Computed values

Ir(acac)(CO)2* → Ir(CO)2* + acac* on Ir(211) with 5.5 H per nm² preadsorbed, 1.82 nm² cell, acac: acetylacetonate
functional: optB88-vdW//rev-vdW-DF2
remark: the same calculation in rev-vdW-DF2 missed its lab check on clean surfaces' barriers
energy of the transition state relative to the gas-phase reactant: -2.47 eV
energy of the transition state less that on the clean surface, both relative to the gas: 1.74 eV

a-GaZnO (Ga:Zn = 5:1), Ga atom (bonded to 4 O; 3.86 Å from the defect) at interstitial H (charge -1; as H on metal; nearest metals Ga at 1.6 Å, Ga at 2.3 Å, Ga at 2.6 Å, Ga at 3.0 Å and Ga at 3.2 Å)
functional: r2SCAN
remark: not checked against measurements; a learned potential made the glass; usually not the lowest form at this charge; without the cell's charged background, about 0.2 eV higher per unit of positive charge; with the core hole its sign may differ
initial-state Ga 1s binding-energy shift (relative to its element's mean in the defect-free film): 0.15 eV
initial-state Ga 1s binding-energy shift (relative to the same atom without the defect): -0.11 eV

hydroxylated monoclinic ZrO2(-111), with 4.5 bridging OH per nm², C atom (bonded to O and Co; one of 6 alike) of intact adsorbed dicobalt hexacarbonyl tert-butylacetylene, coverage 0.75 per nm²
functional: r2SCAN on r2SCAN+rVV10 geometries
remark: at best metastable, as a reacted form is lower
Bader charge of C (ground state): 1.02 e
range of the initial-state C 1s shifts over the like atoms (highest less lowest): 0.34 eV

the gas-phase protolysis Hf(OH)3Cl + H2O → Hf(OH)4 + HCl
functional: PW6B95-D3(BJ)//ωB97X-D3(BJ)
remark: the same calculation in ωB97M-V missed its lab check on activation energies; the saddle lies below the separated products
activation enthalpy at 298 K (from separated reactants, singlet path): 23.1 kJ/mol

single oxygen vacancy with an added NH unit near the amorphous HfO2/amorphous InGaZn4O7 heterointerface, depth in a-InGaZn4O7 = 0.6 Å, relative to interface 1
functional: HSE06
remark: one site in one model; the glass itself may hold the carrier; the passivant doesn't stay bonded at the defect; includes a wider rearrangement of the stack; an unsure charge correction; its depth differs with its charge; this method missed its lab check
transition level above valence band of amorphous InGaZn4O7 (+6/0): 1.83 eV

(001)-oriented polar orthorhombic Hf0.5Zr0.5O2 (space group Pca2_1) between short-circuited titanium-terminated TiN(111) electrodes, 8 cation planes thick, ordered alloy, rock-salt TiN strained to fit the film, abrupt single-domain model, polarization counted from cubic fluorite, with Ta in place of the metal of the electrode's first plane at its top interface, polarized toward the top interface, planes counted from the interface that the polarization points away from
functional: r2SCAN+rVV10
remark: not checked against measurements
density of states at the Fermi level in cation plane 7: 0.010 per eV per cation
density of states at the Fermi level in cation plane 8: 0.17 per eV per cation

rs-AlN with 4.17 cation% B and 4.17 cation% La, relaxed lattice parameters and positions (zero stress), one Al44B2La2N48 SQS, no configurational averaging
functional: r2SCAN+rVV10
mean Bader charge of Al: 2.53 e
mean Bader charge of La: 1.79 e
mean Bader charge of B: 2.25 e
mean Bader charge of N: -2.49 e

the reaction Sc(Me-amd)3(g) + SiH3CH3(g) → ScSi(s) + 3 C2H4(g) + 6 HCN(g) + 11/2 H2(g) + CH4(g), Me-amd: N,N'-dimethylacetamidinate
functional: rev-vdW-DF2
remark: this method missed its lab check, putting depositions too far uphill
electronic reaction energy: 14.20 eV
reaction free energy with each gas at 1 bar (200 °C): 3.50 eV
reaction free energy with each gas at 1 bar (300 °C): 1.61 eV
reaction free energy with each gas at 1 bar (400 °C): -0.27 eV

initially bare cubic TaN(100), then modified (added Cl: 7.8 per nm²), recoil ejection of Cl from the surface, outermost Cl atom with 1 Cl-Ta bond to the surface, recoil along the outward surface normal, 0.77 nm² cell, 0 K
functional: r2SCAN molecular dynamics
remark: not checked against measurements; may be off, as the trajectory didn't conserve energy well; the fragment may still share charge with the slab where its flight was stopped; r2SCAN probably overstates the slab's magnetism; from the kinematics of one elastic head-on hit from behind, so not a sputtering threshold
minimum He ion energy to give the threshold recoil: 11.2 eV
minimum Ne ion energy to give the threshold recoil: 4.41 eV
minimum Ar ion energy to give the threshold recoil: 4.09 eV
minimum Kr ion energy to give the threshold recoil: 4.88 eV
minimum Xe ion energy to give the threshold recoil: 6.09 eV
minimum electron energy to give the threshold recoil: 62.1 keV

bixbyite In2O3 (space group Ia-3), Zn on In's site next to a vacancy of In, on the In site with 6 O neighbours at a mean 2.18 Å and the In site with 6 O neighbours at a mean 2.19 Å, net spin 3 μB at charge +1 and 2 μB at charge 0
functional: r2SCAN
remark: the same atoms are lower as another defect; the spin is unsure; the host also self-traps holes; such energies were too low in their lab check
vertical photoionization energy (hole release from charge +1): 0.69 eV

one adsorbed Mg atom on an Ta(100) substrate
functional: r2SCAN+rVV10
remark: this method missed its lab check on barriers
hopping diffusion barrier in the easiest direction: 0.506 eV

gas-phase dissociative electron attachment e⁻ + SiCpCl3 → SiCl3 + Cp⁻
functional: CCSD(T)//ωB97X-D3(BJ)
remark: not checked against measurements
thermochemical threshold energy at 0 K: 1.48 eV

bilayer of BiTeCl (Cl-Bi-Te from the bottom) on BiTeCl (Te-Bi-Cl from the bottom) sliding from AbC AcB to AbC BaC stacking, anion positions in capital letters, lowest atomic plane first
functional: optB86b-vdW
remark: not checked against measurements; sensitive to the choice of valence shells
energy of a shear domain wall (Frenkel-Kontorova model): 0.562 eV/nm
energy of a tensile domain wall (Frenkel-Kontorova model): 0.920 eV/nm
width of a tensile domain wall (Frenkel-Kontorova model): 4.22 nm

dried amorphous SiO2, with strained, exposed Si and 1.4 free OH per nm², O atom (bonded to C and Si, and to Si of the surface) of intact adsorbed Si(OEt)4, coverage 0.69 per nm²
functional: HSE06 ΔSCF on r2SCAN+rVV10 geometries
remark: not checked against measurements; one small patch, and a learned potential made the glass; the surface is metastable, as it has a lower form; at best metastable, as a reacted form is lower
core-level O 1s binding-energy shift (relative to O bonded to C and Si in gaseous Si(OEt)4): 2.32 eV

an As vacancy near the interface of HfO2 on In-terminated InAs(001), 1.9 Å into the InAs from interface 1, the upper cation-terminated (001) face of InAs against HfO2, at a site bonded to 4 In
functional: HSE06
remark: one site in one model; one charge is only metastable; includes a wider rearrangement of the stack; not converged with the cell's size; this method missed its lab check; includes rebonding
vertical level above valence band of InAs (charge -4 to -3): 1.34 eV
relaxation energy after the vertical transition (charge -4 to -3): 0.54 eV
mass-weighted displacement ΔQ between the charge states (-3/-4): 22.4 amu^½ Å

H-covered Si(001)-2×1, strained by −1.5% in its plane, neutral S atom on Si's site, 2.29 nm² cell
functional: rev-vdW-DF2//r2SCAN+rVV10
remark: r2SCAN+rVV10 missed its lab check; includes a rearrangement of the surface
segregation energy from the ninth atomic layer to the top atomic layer (negative if favourable): -0.48 eV
segregation energy from the ninth atomic layer to the third atomic layer (under a dimer row) (negative if favourable): -0.40 eV

GaSb (space group F-43m) doped with 5.5×10²⁰ cm⁻³ Sn occupying 3.12% of the Ga sublattice, ordered doping with neutral centers, lattice parameters constrained to undoped r2SCAN+rVV10 values, excluding spin-orbit coupling
functional: LAK on r2SCAN geometries
remark: not checked against measurements
number of free electrons per dopant: 1

antiferrodistortive SrTiO3, Al at the Ti position (Al_{Ti}), spin magnetic moments of 1 and 0 μB in charge states 0 and -1, respectively
functional: HSE06
remark: one charge is never the lowest (negative U); depends on the cell's size; may include a distortion of the host itself; from an extrapolated curve; such barriers missed their lab check, and real ones can be far lower
Marcus capture barrier (electron capture at charge 0): 0.93 eV
classical capture barrier from the configuration-coordinate curves (hole capture at charge -1): 0.12 eV
Marcus capture barrier (hole capture at charge -1): 0.13 eV

reaction HfCpCl2* → HfCl2* + (Cp)* on Hf/N-terminated HfN(100)
functional: harmonic transition-state theory on RPBE//rev-vdW-DF2
remark: a much lower path may exist; DFT didn't follow the whole path
log10 of the forward rate constant in s⁻¹ (200 °C): -2.4
log10 of the forward rate constant in s⁻¹ (300 °C): 0.3
log10 of the forward rate constant in s⁻¹ (400 °C): 2.1
log10 of the backward rate constant in s⁻¹ (300 °C, per site at unit coverages): 4.1

Fe(CO)4(PF3)⁻(g) → Fe(CO)4(g) + PF3⁻(g)
functional: ωB97M-V//ωB97X-D3(BJ)
remark: not checked against measurements; the double hybrid and the other functionals disagree; a ground state's spin is unsure; the ion is at best metastable
dissociation energy at 0 K: 2.53 eV

gas-phase dissociative ionization e⁻ + MgCp(SiH3) → MgCp⁺ + SiH3 + 2 e⁻
functional: ωB97M-V//ωB97X-D3(BJ)
remark: not checked against measurements
thermochemical threshold energy at 0 K: 9.17 eV

Mn at the coincidence interface of Rh(111) with N-terminated TiN(111), one solute atom per 1.00 nm², matched at 16:13 surface cells, rotated by 13.9°, TiN strained by -0.4% and -0.4%
functional: PBEsol
remark: the same calculation in r2SCAN missed its lab check; an idealized interface, with no sites tried inside the TiN
Rice-Wang change in the work of separation per solute atom (negative if embrittling) (solute on the Rh fracture surface): 0.53 eV

a-GaZnO (Ga:Zn = 1:1), O atom (bonded to 2 Ga and 2 Zn at 1.88 to 2.22 Å), quenched sample no. 4, free of defects
functional: r2SCAN
remark: such values missed their lab check; a learned potential made the glass
quadrupole coupling C_Q of ¹⁷O: -3.18 MHz
field-gradient asymmetry η: 0.83

a free-standing (001) film of 6 cation layers cut from monoclinic (P21/c) Hf0.5Zr0.5O2, Hf and Zr in alternate planes, 2×1 cell, bare, doped with 1 Ta for Hf and 1 N for O per 53 Å² cell, dopants in the outermost cation layer at the face with the lower vacuum level before doping
functional: LDA on r2SCAN+rVV10 geometries
remark: the same calculation in r2SCAN+rVV10 missed its lab check
segregation energy from the film's middle (negative if favorable): -0.618 eV per Ta

bare Ru(0001), band of the symmetric N-H stretch of NH2 bonded to two Ru (one mode per cell) at the reacting site before the step NH2* → NH* + H* (earlier: NH2 is adsorbed alone), 1.0 nm² cell
functional: PBEsol
remark: such values missed their lab check in r2SCAN+rVV10
harmonic wavenumber: 3316 cm-1

oxygen vacancy with added fluorine near the interface between HfO2 and (001) silicon, a-HfO2 region, 1.1 Å from interface 1 (top face of Si(001) facing HfO2)
functional: HISS
remark: one site in one model; not checked against measurements
passivation reaction energy (negative if exothermic) exchanging atoms with F2 molecules (Fermi level at mid-gap of Si): -5.08 eV
passivation reaction energy (negative if exothermic) from HF, releasing 1/2 H2 (Fermi level at mid-gap of Si): -2.04 eV

IrSi (space group Pnma, no. 62), Ni in solid solution, chemical potentials bounded by the elemental phases or spontaneous vacancy formation, competing compounds not considered
functional: r2SCAN
remark: not checked against measurements
equilibrium activation energy of diffusion as an interstitial, from its most stable site (Ir-rich): 2.59 eV
equilibrium activation energy of diffusion as an interstitial, from its most stable site (Si-rich): 4.05 eV

ordered Hf0.5Zr0.5O2 (space group Pc, no. 7), complex formed by Si at the Hf position and C at the O position (Si_{Hf}–C_{O}), polar orthorhombic phase, Hf and Zr in alternate (001) planes, charge +2, at a 4-fold site of O, C1 symmetry, local vibrational mode: the 2nd highest of 3, mainly a stretch of O-Si
functional: RPBE at r2SCAN's lattice
remark: its lab check passed, but had no case like this; may lie within the host's longitudinal optical band
harmonic wavenumber: 803 cm-1

H:Si0.5Ge0.5(100)-2×1 with one terminal H on each of the two atoms of every dimer, recoil ejection of SiH from the surface, SiH kicked as a whole normal to and out of the surface, 2 Si-Si and 1 Si-Ge bonds to the surface, Si lying 1.54 Å below the top atom, 1.22 nm² lateral cell, 0 K
functional: r2SCAN molecular dynamics
remark: not checked against measurements
outward kinetic energy left to the SiH once it has escaped (estimated after a recoil of 9.431 eV): 0.69 eV
outward kinetic energy left to the SiH once it has escaped (estimated after a recoil of 10.02 eV): 1.74 eV

amorphous CaMgSi2O6, reaction Ca-O + H2 → Ca-H + H-O of one molecule with one Ca-O bond, at one 2.31 Å bond picked for a low transition state, with the attacked Ca bonded to 6 O, and the leaving O to 1 Si and 2 Ca at angles of 108° and 132° to the bond
functional: PBE0-D3(BJ) on r2SCAN+rVV10 geometries
remark: not checked against measurements; a learned potential made the glass; the search is unsure in glasses with a metal
energy of the molecule beside the bond before it reacts (relative to the free gas and the empty glass): -0.07 eV

breakup of surface-bound Rh(CH2CHCH2)3 into adsorbed Rh(CH2CHCH2)2 and CH2CHCH2 fragments on the (211) face of rhodium already carrying 7.3 CO per square nanometer, surface cell area 1.78 nm²
functional: rev-vdW-DF2
remark: this method missed its lab check on clean surfaces' barriers; an adsorbed state may be short-lived
activation barrier from the adsorbed reactant: 0.01 eV

aqueous cleavage of the Si-N bond of the silicon oxynitride cluster model Si(OSiH3)3-NHSiH3 by F⁻ with NH4⁺, associative reaction path, 1 M etchant as a preformed complex, 3 added explicit waters
functional: ωB97M-V/SMD//B3LYP-D4
remark: this method missed its lab check
Gibbs energy of the product complex relative to the separated reactants (25 °C): -0.8 kJ/mol